Computed values

Formula, Space group, Case, Method, Remark, Surface formation energy [J m-2]
orthorhombic NbS₄Tl₃(012) surface, "Pnma, no. 62", -, r2SCAN+rVV10, -, 0.31
YAg3Si2O7, P63/m, (10-11) surface, r2SCAN, perhaps lowered by a distortion, 1.26
orthorhombic CuKS₃Ti(130) surface, "Cmcm, no. 63", -, r2SCAN, -, 0.35
orthorhombic O₄Tl₃V(011) surface, "Imm2, no. 44", -, r2SCAN, perhaps lowered by a distortion, 0.35
BeZnGe2As4, I-4, (121) surface, r2SCAN, -, 0.90
cubic Cl₂InTl(210) surface, "P2₁3, no. 198", -, r2SCAN+rVV10, -, 0.29
hexagonal HfRh₂Sn(202̄3) surface, "P6₃/mmc, no. 194", -, r2SCAN, -, 1.75
orthorhombic AgScSe₄Sn(001) surface, "Imma, no. 74", -, r2SCAN, -, 0.40